Computed values

compound & symmetry & system & theory & remark & result \\
\hline
MnRuSnTi (110) & F-43m, no. 216 & 8.7-Å-thick slab & r2SCAN & doubtful & electron work function 4.3 eV \\
MoS10Ta2W2 & - & neutral Ta-site vacancy (VTa) (site 1 of 2) in a sheet, 30 atoms per supercell, pure elements as reference & rev-vdW-DF2 & doubtful: it includes the strain energy of another functional's geometry & formation energy E_f 6.2 eV \\
LaLu3O24W6 & P1, no. 1 & - & HSE06 & - & median ħω of optical transitions 9.673 eV \\
CaCu2P2 & I4/mmm, no. 139 & As substitutional on P (AsP), 1 in every 18 substituted & BEEF-vdW & doubtful: it includes the strain energy of another functional's geometry & substitution energy 0.2 eV \\
Ag2AsSe3 (010) & Imm2, no. 44 & 6.0-Å-thick slab & r2SCAN & - & average nearest-neighbor distance 2.469 angstrom; height difference between the highest and lowest nuclei in the film 3.997 angstrom; smallest interatomic separation 2.354 angstrom \\
CaSnSr (110) & F-43m, no. 216 & 16.3-Å-thick slab & WC & - & ionization potential 3.3 eV \\
Pt2S3Se3Ta & P3m1, no. 156 & neutral Ta-site vacancy (VTa), 36 atoms/cell & optB88-vdW & - & density of electronic states g(E) within roughly 0.4 eV on either side of the Fermi level 0.271 states/eV per atom \\
AuIr2Si2 (101) & I4/mmm, no. 139 & 6.9-Å-thick slab & r2SCAN & - & average nearest-neighbor distance 2.387 angstrom; height difference between the highest and lowest nuclei in the film 5.818 angstrom; smallest interatomic separation 2.266 angstrom \\
ordered Hf0.2Ti0.8C & I4/mmm, no. 139 & neutral C-site vacancy (VC) (next to 4 Hf and 2 Ti), 50 atoms per supercell, pure elements as reference & HSE06 & doubtful: it includes the strain energy of another functional's geometry & formation energy E_f 0.5 eV \\
S2Se3SiY6 & C2/m, no. 12 & - & r2SCAN & - & density of electronic states g(E) within roughly 0.4 eV on either side of the Fermi level 0.365 states/eV per atom \\
SrGa5 & P6/mmm & (10-10) surface, 11.8 Å film & optPBE-vdW & - & electron work function 4.2 eV \\
CrMo3W5 & Imm2, no. 44 & - & r2SCAN-L & - & computed band-gap energy 0.0 eV \\
AgGaS2 & Pmn21 & (100) surface, 3.9 Å film & HSE06 & - & average nearest-neighbor distance 2.250 angstrom; height difference between the highest and lowest nuclei in the film 2.795 angstrom; smallest interatomic separation 2.165 angstrom \\
CsCl-type iron monosilicide & - & Ag substitutional on Fe (AgFe), 3.7% Ag-doped & PBEsol & doubtful & density of electronic states g(E) within roughly 0.4 eV on either side of the Fermi level 0.578 states/eV per atom \\
SrLa2Rh9 & R-3m & - & SG4 & - & density of electronic states g(E) within roughly 0.4 eV on either side of the Fermi level 1.077 states/eV per atom \\
IrRuSc2 & Fm-3m, no. 225 & - & LDA & doubtful: it includes the strain energy of another functional's geometry & formation energy -0.8 eV atom⁻¹ \\
CaPRu (100) & P4/nmm, no. 129 & 12.1-Å-thick slab & r2SCAN & - & average nearest-neighbor distance 2.508 angstrom; height difference between the highest and lowest nuclei in the film 11.17 angstrom; smallest interatomic separation 2.295 angstrom \\
Cu2RuY4Zn (11-20) & R-3m, no. 166 & 7.3-Å-thick slab & r2SCAN & - & density of electronic states g(E) within roughly 0.2 eV on either side of the Fermi level 0.746 states/eV per atom \\
CaIrSn (10-10) & P-62m, no. 189 & 12.4-Å-thick slab & PBEsol & doubtful & density of electronic states g(E) within roughly 0.2 eV on either side of the Fermi level 0.482 states/eV per atom \\
Pb3Sn3TeSe5 & Cm & - & MACE-MPA-0 (machine-learned potential) & - & cell volume per atom 30 Å^3/atom \\
C3Ca3Se (11-20) & P-6m2, no. 187 & 4.0-Å-thick slab & LDA & doubtful: it includes the strain energy of another functional's geometry & surface energy σ 0.7 J/m^2 \\
CoCuF6 & C2/m & Cd substituting for Cu, 1 in 4 & r2SCAN+rVV10 & - & substitution energy -1.0 eV \\
MgPtSc & P31m, no. 157 & Ag substitutional on Mg (AgMg), 1 in every 9 substituted & r2SCAN & - & lattice parameter a 7.107 angstrom; unit cell dimension c 3.874 angstrom; average nearest-neighbor distance at the 4-coordinate dopant site 2.777 angstrom; relative variation of the volume per atom -0.361 % \\
CN3Nb3W (11-20) & P3m1, no. 156 & 7.3-Å-thick slab & PBEsol & - & electron work function 4.2 eV \\
Al2GeO5 & Cmcm, no. 63 & - & PBEsol & - & harmonic mean of the directional hole effective masses 2.240 m0; Voigt–Reuss–Hill shear modulus 102.9 GPa; E_Hill 264.2 GPa; Poisson's ratio (Hill) 0.284; polycrystalline longitudinal sound velocity 8.900 km s⁻¹ \\
AlLa9Sn2 & P4/mmm, no. 123 & - & r2SCAN+SOC & - & density of electronic states g(E) within roughly 0.4 eV on either side of the Fermi level 1.153 states/eV per atom \\
Al2MgPdPt2Zr3 (110) & Amm2, no. 38 & 3.5-Å-thick slab & HSE06 & - & computed smallest valence-to-conduction band gap at the same k-point 0.258 eV \\
Al3Mn & P42/mnm, no. 136 & - & r2SCAN+rVV10 & - & total magnetic moment per atom 0.2 Bohr magnetons per atom \\
La4Te2SeS & P2/m & - & r2SCAN+SOC & - & density of electronic states g(E) within roughly 0.4 eV on either side of the Fermi level 0.497 states/eV per atom \\
GaInS3 & P61, no. 169 & P substitutional on S (PS) (site 2 of 3), 1 in every 18 substituted & r2SCAN+D4 & - & net spin magnetization integrated over the cell 1 Bohr magnetons; maximum site-projected spin moment 0.434 Bohr magnetons \\
TaW3 (100) & Immm, no. 71 & 9.5-Å-thick slab & HISS+SOC & - & electron work function 4.1 eV \\
Mo2STe3 & - & Se substituting for Te (site 2 of 3) in a sheet, 1 in 18 & r2SCAN & doubtful & electron affinity 4.3 eV \\